Q: What does r2SCAN+rVV10 give for a surface Hf atom (bonded to 6 O, and to Br of the adsorbate; 3.1 Å below the adsorbate-free surface's top heavy atom) beside intact adsorbed HfBr4 on amorphous HfO2 with 6.7 OH per nm² (coverage 0.84 per nm²) (remark: one small patch, and a learned potential made the glass)?
A: The shortest bond length Hf-O is 2.04 Å, the longest bond length Hf-O is 2.22 Å and the bond length Hf-Br (to the adsorbate) is 2.97 Å.